Calculated properties

Within r2SCAN+rVV10, the reaction Si-H + HCl → Si-Cl + H2 of one molecule with one Si-H bond in a-SiCN:H with 21 at.% H (modeled as Si46N32C26H28) (at one 1.49 Å bond picked for a low transition state and for a low product, with the attacked Si bonded to 1 H, 2 N and 1 C, and the leaving H to 1 Si, in the product) (remark: the glass is a bond-switching model) is found to have a Si(attacked)–Cl(molecule) distance of 2.07 Å.